Computed values

Task: estimate the RPBE result for KLaIrO₄ in I4mm (+1.5% biaxial strain parallel to (110), zero out-of-plane strain).
Answer: DOS within ~0.2 eV of E_F 0.555 states/eV per atom

Task: estimate the LDA result for MnP-type nickel monosilicide (-1.5% biaxial strain parallel to (001), zero out-of-plane strain).
Answer: DOS within ~0.2 eV of E_F 0.251 states/eV per atom

Task: estimate the PBE result for tantalum monoboride in Fm3̄m (at the lattice parameters of TaC).
Answer: DOS within ~0.2 eV of E_F 0.177 states/eV per atom and Fermi velocity averaged over the Fermi surface 6.682 10⁵ m/s

Task: estimate the LDA result for fluorite-type nickel disilicide (under +5.4% shear between [001] and [110]).
Answer: DOS within ~0.2 eV of E_F 0.305 states/eV per atom and Fermi velocity averaged over the Fermi surface 6.363 10⁵ m/s

Q: What does PBEsol give for Hf₅C₄N in R3̄m ((0001)-plane biaxial strain: +2.4%)?
A: The DOS within ~0.2 eV of E_F is 0.151 states/eV per atom and the mean in-plane normal stress in the tension-positive convention is 12.61 GPa.

Task: estimate the PBE+D3(BJ) result for AuSb2GaSe5 in P3m1.
Answer: DOS within ~0.2 eV of E_F 0.215 states/eV per atom

Q: What does PBE give for Co₆PdGaN₂ in P4/mmm (under +4.5% shear between [110] and [001])?
A: The DOS within ~0.2 eV of E_F is 1.062 states/eV per atom, the spin polarization near E_F is -56.90 % and the maximum atom-resolved spin moment is 1.415 μ_B.

Q: What does PBE give for FeCoB2 in Imma?
A: The DOS within ~0.2 eV of E_F is 0.575 states/eV per atom, the spin polarization near E_F is -30.09 % and the maximum atom-resolved spin moment is 1.230 μ_B.

Task: estimate the PBEsol result for PdNiGe in P3m1 (+0.8% biaxial strain in the (0001) plane) (remark: doubtful: it relaxed to a cell whose proportions differ from the given one's by over 8%).
Answer: DOS within ~0.2 eV of E_F 0.568 states/eV per atom, energy relative to the unstrained structure 0.636 meV per atom and mean in-plane normal stress in the tension-positive convention 1.278 GPa

Task: estimate the r²SCAN+rVV10 result for ordered ZnS₀.₅Se₀.₅ in P4/nmm.
Answer: DOS within ~0.2 eV of E_F 0.162 states/eV per atom

Q: What does rev-vdW-DF2 give for 1T-vanadium(IV) sulfide in P3̄m1 (at the lattice parameters of TiS₂)?
A: The DOS within ~0.2 eV of E_F is 0.494 states/eV per atom, the Fermi velocity averaged over the Fermi surface is 1.444 10⁵ m/s, the spin polarization near E_F is 63.30 %, the G_VRH is 23.91 GPa, the isotropic Young's modulus in the Voigt–Reuss–Hill (VRH) scheme is 52.98 GPa and the second-order elastic constant C11 is 88.41 GPa.

Task: estimate the PBE result for vanadyl molybdate in I4mm.
Answer: DOS within ~0.2 eV of E_F 0.305 states/eV per atom